PBE+U run on Cs3FeNi2F9 (P6_3/mmc, No. 194) finished: lattice constant a = 6.189 Å, lattice constant c = 14.74 Å
LDA run on RuPdZn2 (Pmm2) finished: lattice constant a = 2.654 Å, lattice constant b = 4.137 Å, lattice constant c = 4.868 Å, density = 10.51 g/cm³, mean distance to the nearest neighbour = 2.592 Å, shortest distance from Pd to its first shell of neighbours = 2.605 Å